Computed values

r2SCAN on HSE06 geometries predicts that the Hf_{Si}–O_{i} pair in alpha-quartz SiO2 [P3_221, No. 154] (charge +2, spin 1, about C1 symmetry, nucleus: O with 1 O at 1.22 Å, part of the defect and with the most spin) (remark: in a test radical the isotropic part was over 25% off the all-electron value) has a ¹⁷O A_iso of -60.6 MHz and an A_dip(¹⁷O) (A∥ = A_iso + 2A_dip) of 54.3 MHz.
r2SCAN on HSE06 geometries gives Ca on Al's site next to Si on Al's site in alpha-Al2O3 [R-3c] (charge +1, spin 1/2, about C1 symmetry, nucleus: O with 4 Al at 1.84 to 1.98 Å, 2.8 Å from the atom with the most spin) (remark: in a test radical the isotropic part was over 25% off the all-electron value) a ¹⁷O A_iso of -4.71 MHz and an A_dip(¹⁷O) (A∥ = A_iso + 2A_dip) of -5.23 MHz.
PBEsol on HSE06 geometries gives the Al_{Zr}–Y_{Hf} pair in HfZrO4 [Pc, No. 7] (polar orthorhombic phase, Hf and Zr in alternate (001) planes, charge -1, spin 1/2, about C1 symmetry, nucleus: O with 1 Al at 1.92 Å, 1 Zr at 2.40 Å and 1 Y at 2.43 Å, with the most spin) (remark: this charge is never the stable one) a ¹⁷O A_iso of -26.9 MHz, an A_dip(¹⁷O) (A∥ = A_iso + 2A_dip) of -93.6 MHz, an e²qQ/h for ¹⁷O of -9.49 MHz and a N↑ − N↓ in the atom's Voronoi cell of 0.626 electrons.
PBEsol on HSE06 geometries predicts that a Tc atom occupying a Hf lattice site in monoclinic HfO<sub>2</sub> (charge -1, spin 1, about C1 symmetry, nucleus: O with 3 Hf at 2.12 to 2.23 Å and 1 Tc at 2.23 Å, 2.23 Å from the atom with the most spin) has a ¹⁷O A_iso of -6.54 MHz, an A_dip(¹⁷O) (A∥ = A_iso + 2A_dip) of -2.05 MHz, an e²qQ/h for ¹⁷O of -1.64 MHz and a N↑ − N↓ in the atom's Voronoi cell of 0.033 electrons.
r2SCAN on HSE06 geometries gives the Ca_{Ga}–Li_{Ga} pair in beta-Ga2O3 (charge -2, spin 1/2, on the Ga site with 4 O at a mean 1.84 Å and the Ga site with 6 O at a mean 2.00 Å, about C1 symmetry, nucleus: O with 2 Ga at 1.78 to 1.84 Å and 1 Li at 1.84 Å, 2.66 Å from the atom with the most spin) (remark: in a test radical the isotropic part was over 25% off the all-electron value) a ¹⁷O A_iso of -17.8 MHz and an A_dip(¹⁷O) (A∥ = A_iso + 2A_dip) of -15.1 MHz.
DD-PBE0 on HSE06 geometries gives the Ti_{Zr}–Y_{Zr} pair in monoclinic ZrO2 [P2_1/c, No. 14] (charge 0, spin 1/2, about C1 symmetry, nucleus: O with 1 Ti at 1.86 Å, 1 Zr at 2.14 Å and 1 Y at 2.47 Å, 2.33 Å from the atom with the most spin) (remark: a lower, rearranged state exists) a ¹⁷O A_iso of -28.6 MHz, an A_dip(¹⁷O) (A∥ = A_iso + 2A_dip) of -35.2 MHz, an e²qQ/h for ¹⁷O of -3.37 MHz and a N↑ − N↓ in the atom's Voronoi cell of 0.217 electrons.
PBEsol on HSE06 geometries gives Y on Sn's site in rutile SnO2 [P42/mnm] (charge +1, spin 1, about C2v symmetry, nucleus: O with 2 Sn at 2.16 Å and 1 Y at 2.40 Å, with the most spin, mean of 2 alike) (remark: not a gapped ground state in this method) a ¹⁷O A_iso of -9.54 MHz, an A_dip(¹⁷O) (A∥ = A_iso + 2A_dip) of -37.6 MHz, an e²qQ/h for ¹⁷O of -5.50 MHz and a N↑ − N↓ in the atom's Voronoi cell of 0.526 electrons.
HSE predicts that Ge on Y's site next to a vacancy of O in cubic Y2O3 [Ia-3] (charge -2, spin 1/2, on the Y site with 6 O at a mean 2.28 Å, about C1 symmetry, nucleus: O with 3 Y at 2.11 to 2.19 Å, 3.3 Å from the atom with the most spin) has a ¹⁷O A_iso of -10.3 MHz, an A_dip(¹⁷O) (A∥ = A_iso + 2A_dip) of -2.68 MHz, an e²qQ/h for ¹⁷O of 1.07 MHz, an asymmetry of the EFG tensor of 0.56, a N↑ − N↓ in the atom's Voronoi cell of 0.025 electrons and a local s-channel spin population (PAW-sphere projection) of 0.001 electrons.
DD-PBE0 on HSE06 geometries gives the Al_{Ge}–F_{O} pair in α-quartz GeO2 (charge +1, spin 1/2, about C1 symmetry, nucleus: O with 1 Al at 1.82 Å and 1 Ge at 1.84 Å, with the most spin) (remark: HSE06, which gave the structure, may spread the hole too far) a ¹⁷O A_iso of -59.4 MHz, an A_dip(¹⁷O) (A∥ = A_iso + 2A_dip) of -132 MHz, an e²qQ/h for ¹⁷O of -14.0 MHz and a N↑ − N↓ in the atom's Voronoi cell of 0.888 electrons.